First-principles data

normal As–As bond in the vicinity of the In0.5Ga0.5As(001)/Al2O3 interface (In0.5Ga0.5As with As termination), 1.2 Å into the In0.5Ga0.5As from interface 2, the lower As-terminated (001) face of In0.5Ga0.5As against Al2O3, total charge 0, reaction: As-As + H2O → As-OH + H-As | RPBE (remark: one path at one site in one model; an end point may not be fully relaxed; a doubtful saddle; no saddle lies above both ends; more than one step, with one saddle converged; not checked against measurements) | energy at the top of the minimum-energy path relative to the unreacted neutral site and isolated H2O: 1.14 eV